clean GaN(11$\bar{2}$0) surface, reaction Zn (adatom) + Ga (top layer) → Zn (top layer) + Ga (adatom) (incorporation of an adatom), 1.14 nm² cell by RPBE//r²SCAN+rVV10 (remark: not checked against measurements) -> reaction energy for incorporation (negative = exothermic) 0.28 eV
gaseous CrCp, name: (cyclopentadienyl)chromium by ωB97M-V//ωB97X-D3(BJ) -> vertical ionization potential 6.41 eV, AIE 6.26 eV
amorphous Al2O3 with 7.2 OH per nm², F atom (bonded to Mo; accepting an H bond from O; F-Mo 1.89 Å; one of 4 alike) of intact adsorbed MoF6, coverage 0.90 per nm² by HSE06 ΔSCF on r²SCAN+rVV10 geometries (remark: not checked against measurements; one small patch, and a learned potential made the glass; the surface is metastable, as it has a lower form; includes a rearrangement of the slab; at best metastable, as a reacted form is lower; a bond of the surface opens) -> F 1s core-level shift (CLS) from the line of F bound to Mo in gas-phase MoF$_{6}$ -3.08 eV
an extra K atom in amorphous SrTiO3, Fermi level at mid-gap by r²SCAN+rVV10 on r²SCAN geometries (remark: not checked against measurements; a learned potential made the glass) -> stable charge state q 1 e
glassy ZrF$_{4}$, reaction Zr(CH3)* + F* + CH4(g) → Zr(CH3)2* + HF(g) at a top Zr atom (originally bonded to 6 F), 1.39 nm² cell by HSE06-D3(BJ)//r²SCAN+rVV10 (remark: not checked against measurements; one site of one small amorphous model) -> reaction energy of the ligand's uptake 2.29 eV
NbCuTe$_{2}$ (space group P2$_{1}$/m), r2SCAN structure, axes b < a < c by PBEsol + Boltzmann transport with a constant mean free path (remark: the same calculation in r2SCAN missed its lab check; so anisotropic that a polycrystal's value can lie far from the mean) -> apparent carrier conc. n$_{Hall}$ at 295 K (from magnitude of avg. R$_{H}$) 7.34 ×10²² cm⁻³, μ$_{Hall}$/ℓ (T = 295 K, MFP ℓ in nm) 0.222 cm²/Vs
gaseous MoO2I2, name: diiododioxomolybdenum by CCSD(T)//ωB97X-D3(BJ) (remark: not checked against measurements) -> vertical ionization potential 9.87 eV, AIE 9.90 eV, electron affinity E(optimized neutral) − E(optimized anion) 2.82 eV
gas-phase OH elimination from P(OH)⁺ leaving bare P⁺ by ωB97M-V//ωB97X-D3(BJ) (remark: not checked against measurements) -> fragmentation energy at 0 K 5.79 eV